DFT results

[DFT-r2SCAN] SrAu₂P₄(001) slab in Fddd, outermost layer half a layer of Sr, subsurface AuP₂, from the bulk band edges: EA = 2.5 eV
[DFT-r2SCAN] Y₂CrS₄(100) slab in Pca2₁, outermost layer S, subsurface 2 S, from the bulk band edges: EA = 4.3 eV
[DFT-r2SCAN] ordered AlAs₀.₅P₀.₅(112) slab in P4̄m2, outermost layer Al₂AsP, subsurface Al₂AsP, from the bulk band edges: EA = 4.2 eV
[DFT-HSE06] Ca2BiO4 in Fd-3m, (110) surface, ending in half a plane of CaO2 over CaBiO2, from the bulk band edges: EA = 4.1 eV
[DFT-r2SCAN] β-copper tetraborate(010) slab, outermost layer O, subsurface 2 B (out of B₂O₄), Cu, 4 O (out of B₂O₄) and 2 O, from the bulk band edges: EA = 4.7 eV
[r²SCAN+rVV10] Mg2Cd2Te3Se in C2, (11-1) surface, ending in Mg over Te, from the bulk band edges: EA = 3.9 eV
[DFT-r2SCAN] Ruddlesden–Popper Sr₃Ti₂O₇(101) slab in I4/mmm, outermost layer half a layer of O, subsurface TiO, O and Sr, from the bulk band edges: EA = 3.0 eV
[r²SCAN+rVV10] ordered Hg₀.₇₅Cd₀.₂₅S(110) slab in I4̄2m, outermost layer Hg₂S₂, subsurface HgCdS₂, from the bulk band edges: EA = 5.8 eV